First-principles data

HfNi₂Si₂ (hafnium nickel silicide) in I4/mmm, Ga-for-Si substitution, under -1.6% of biaxial strain in the (001) plane, 25% Ga
functional: AM05
density of states within about 0.4 eV of the Fermi level: 0.626 states/eV per atom